Simulation summary

elementary step CH3C(O)2CHC(CH2)O* + O* → CH3C(O)2CHC(CH)O* + OH* on Ir(100); rev-vdW-DF2; C-H bond length in the transition state (breaking bond): 1.52 Å; forming H-O bond distance at the TS: 1.19 Å; absolute value of the transition-state imaginary frequency, frozen slab: 1414 cm^-1; q_ads(TS), net Bader charge: -1.95 e; zero-point energy correction to the forward activation energy: -0.17 eV
H abstraction from HCHO* forming HCO* and H* on Rh(111) functionalized with 1.9 acac per nm², 1.57 nm² cell, acac: acetylacetonate; rev-vdW-DF2; C-H bond length in the transition state (breaking bond): 1.47 Å; absolute value of the transition-state imaginary frequency, frozen slab: 606 cm^-1; q_ads(TS), net Bader charge: -0.42 e; zero-point energy correction to the forward activation energy: -0.14 eV
formation of Pt(CH3C(O)CHC(CH2)O)(acac)* and OH* from Pt(acac)2* and O* on Pt(111), acac: acetylacetonate; rev-vdW-DF2 (remark: the barrier may be too low, as DFT didn't follow the whole path); C-H bond length in the transition state (breaking bond): 1.57 Å; forming H-O bond distance at the TS: 1.09 Å; absolute value of the transition-state imaginary frequency, frozen slab: 258 cm^-1; q_ads(TS), net Bader charge: -0.15 e; zero-point energy correction to the forward activation energy: -0.12 eV